formula  symmetry  system  method  strain perpendicular to the (0001) plane [%]
Ga5InP5Sb  P3m1  -1.2% biaxial strain in the (0001) plane  DFT-r2SCAN  0.451
Ni-In-Sn compound Ni3InSn2  P6/mmm  +1.5% biaxial strain in the (0001) plane  DFT-r2SCAN  -0.838